1. GaAs(110) + 5.9 Cl/nm² (adsorbed on the bare surface), removal of one surface atom as GaCl(g), 1.35 nm² supercell: RPBE//r2SCAN+rVV10 (remark: not checked against measurements; a rebuilt layer, which a real surface needn't reach; an upper bound) energy required for removal at the least strongly held site found, any ligands being taken from the surface 1.19 eV
2. anatase TiO2, substitutional nitrogen on the oxygen site: HSE06 (remark: a further charge may be stable; not checked against measurements) most positive stable charge 5 e, lowest charge state that is stable -1 e